Computed values

crystal, symmetry, theory, remark, formation energy per atom [eV/atom], experiment
Sc2Al3InN6, Cm, PET-OMAD-S (machine-learned potential), -, -1.22, -
AlGa3In2Sb6, No. 8, DFT-r2SCAN, -, -0.22, -
alpha-ditantalum carbide, No. 164, DFT-PBEsol, -, -0.65, formation enthalpy -48.5 kcal/mol (298 K)
Hf2Zr2CN3, R3m, DFT-r2SCAN, doubtful: it includes the strain energy of another functional's geometry, -1.74, -
Co2CaS4, No. 227, SCAN, -, -0.88, -
wurtzite mercury(II) telluride, No. 186, DFT-PBEsol, doubtful, -0.16, HgTe (F-43m): formation enthalpy -33.9 kJ/mol (298 K)
Ni3CuSn2, P-6m2, SevenNet-0 (machine-learned potential), -, -0.06, -
ZrSn3S8, R-3m, DFT-PBE, doubtful: it includes the strain energy of another functional's geometry, -0.60, -
ZnCd3Mg2Te6, No. 21, PBE+D3(BJ), doubtful: it includes the strain energy of another functional's geometry, -0.49, -
GeTi3O8, No. 160, DFT-PBEsol, -, -2.71, -
ScTaO4, C2/m, DFT (LDA), doubtful: it includes the strain energy of another functional's geometry, -3.53, -
Nb5Hf3C5N3, No. 38, DFT-PBEsol, doubtful: it includes the strain energy of another functional's geometry, -1.09, -
Cd3ZnBa4O4Se4, No. 6, DFT-PBE, -, -1.56, -
magnesium metasilicate (MgSiO3), No. 12, DFT-PBEsol, -, -2.71, "MgSiO3 (enstatite, Pbca): formation enthalpy -1548.9 kJ/mol (298 K)"
NbZr3C4, No. 166, DFT (LDA), doubtful: it includes the strain energy of another functional's geometry, -0.91, -
rock-salt ZrC, Fm-3m, DFT (LDA), doubtful: it includes the strain energy of another functional's geometry, -0.98, formation enthalpy -196.65 kJ/mol (298 K)